Calculated properties

Q: What does LDA give for a 2D sheet of Ge3TeSeS4 (remark: doubtful)?
A: The electron affinity is 5.68 eV.

Q: What does r²SCAN+D3(BJ)-ATM give for SnZrSSe3 (Cm) (+0.8% biaxial strain in the (100) plane)?
A: The density of states within about 0.2 eV of the Fermi level is 0.145 states/eV per atom, the energy relative to the unstrained cell is 1.128 meV/atom and the mean in-plane stress, positive in tension is 0.891 GPa.

Q: What does HSE06 give for Nb2CaS6 (C2/m)?
A: The shortest distance from Nb to its first shell of neighbours is 2.243 Å and the longest distance from Nb to its first shell of neighbours is 2.772 Å.

Q: What does r2SCAN give for CrAg3Se4 (P-43m)?
A: The density of states within about 0.2 eV of the Fermi level is 0.497 states/eV per atom, the spin polarisation near the Fermi level is 46.98 % and the largest spin moment on one atom is 2.024 μB.

Q: What does PBEsol give for NbBiPb2O6 (C2/m)?
A: The bulk modulus is 124 GPa.

Q: What does HSE12 give for CaHOBr (P63mc)?
A: The computed band gap is 6.18 eV.

Q: What does rev-vdW-DF2 give for Fe5Al4Si (P4/mmm)?
A: The magnetic moment is 0.22 μB per atom.

Task: estimate the r2SCAN result for Ba2NCl (R-3m).
Answer: density 4.851 g/cm³, mean distance to the nearest neighbour 2.923 Å, lattice constant a 4.100 Å, lattice constant c 22.86 Å and mean distance from the Ba site to its 3 nearest neighbours 2.788 Å

Q: What does MACE-MPA-0 (machine-learned potential) give for Ta3FePd (Cmme)?
A: The formation energy is -0.12 eV per atom.

Task: estimate the HSE06 result for Cs6OS2 (P-3m1) (at 0.5 GPa).
Answer: computed band gap 3.12 eV

Q: What does rev-vdW-DF2 give for PdHF6 (C2/m)?
A: The density of states within about 0.2 eV of the Fermi level is 0.809 states/eV per atom.

Task: estimate the HSE06 result for AlGaBSb3 (Cc) (P1 order with 71% unlike pairs).
Answer: volume 24.8 Å³ per atom

Q: What does SCAN+rVV10 give for Fe4EuCaSi4 (Cmmm) (-2% biaxial strain in the (010) plane)?
A: The magnetic moment is 1.14 μB per atom.

Q: What does r2SCAN give for Sn5AgCo4 (P4/mmm) (remark: doubtful)?
A: The formation energy is 0.26 eV per atom.

Task: estimate the PET-OMat-S (machine-learned potential) result for Lu2CoCuO6 (R-3).
Answer: shear modulus (Hill average) 35.29 GPa, Young's modulus (Hill average) 96.39 GPa, elastic constant C11 242.3 GPa, elastic constant C12 153.0 GPa, elastic constant C13 64.99 GPa and elastic constant C33 129.6 GPa

Task: estimate the bond-order (force field) result for ordered CdSe0.2Te0.8 (I-4).
Answer: volume 32.7 Å³ per atom

Q: What does r²SCAN-L give for SnVS2Se2 (P-3m1) (remark: doubtful: it includes the strain energy of another functional's geometry)?
A: The formation energy is -0.62 eV per atom.

Q: What does vdW-DF3-opt2 give for a 2D sheet of ordered SnSe0.5Te0.5 (+2% biaxial strain in its plane)?
A: The ionization energy is 4.72 eV.

Task: estimate the OFR2 result for 4H-Ag (+2% uniaxial strain along [11-20]).
Answer: density of states within about 0.2 eV of the Fermi level 0.271 states/eV per atom, mean Fermi velocity 13.77 10⁵ m/s, energy relative to the unstrained cell 0.876 meV/atom and uniaxial stress, positive in tension 1.261 GPa

Task: estimate the HSE06+D3(BJ) result for C16H4Cl4N4 (P-1) (+0.5% biaxial strain in the (010) plane).
Answer: electron effective mass 4.41 electron masses

Q: What does BLYP+D3 give for GeGaPSe (P3m1)?
A: The formation energy is -0.37 eV per atom.

Q: What does HSE06 give for Al4N3P (Cm)?
A: The computed band gap is 1.24 eV.

Task: estimate the PBEsol result for In2Rh8TiHf5 (P2/m) (-1.2% biaxial strain in the (100) plane).
Answer: volume 16.3 Å³ per atom

Q: What does SevenNet-0 (machine-learned potential) give for ZnRu4Hf3 (R-3m) (+2% biaxial strain in the (0001) plane)?
A: The energy relative to the unstrained cell is 7.189 meV/atom and the mean in-plane stress, positive in tension is 3.685 GPa.

Task: estimate the LDA result for GeSb2Te4 (R3m) (+1.5% shear strain between [1-100] and [0001]).
Answer: computed smallest direct gap 0.237 eV

Task: estimate the r2SCAN result for Fr5BrClI3 (P-1) (P1 order with 42% unlike pairs).
Answer: electron effective mass 0.34 electron masses

Task: estimate the PET-OMat-S (machine-learned potential) result for Zr2PtNi (P21/m).
Answer: shear modulus (Hill average) 41.70 GPa, Young's modulus (Hill average) 114.4 GPa, Poisson's ratio (Hill average) 0.371, longitudinal speed of sound in a polycrystal 4.514 km/s, transverse speed of sound in a polycrystal 2.042 km/s and elastic Debye temperature 261.1 K

Q: What does r²SCAN+D4 give for B6NP5 (Pmm2) (-3% biaxial strain in the (001) plane)?
A: The electron effective mass is 0.37 electron masses.

Q: What does PBEsol give for ordered Ta0.5Nb0.5C (P-6m2)?
A: The elastic constant C33 is 615.0 GPa, the elastic constant C44 is 98.81 GPa, the Poisson's ratio (Hill average) is 0.298, the longitudinal speed of sound in a polycrystal is 6.867 km/s, the transverse speed of sound in a polycrystal is 3.686 km/s and the elastic Debye temperature is 551.6 K.

Task: estimate the PET-MAD-S 1.6 (machine-learned potential) result for HgCd5S3Te3 (Cm) (-1.6% biaxial strain in the (001) plane).
Answer: volume 29.7 Å³ per atom

Q: What does optPBE-vdW give for ordered PbS0.25Te0.75 (P4/mmm) (+2% uniaxial strain along [001])?
A: The volume is 34.6 Å³ per atom.

Task: estimate the HSE06 result for CaMoO4 (I41/a) (at 16 GPa).
Answer: electron effective mass 3.08 electron masses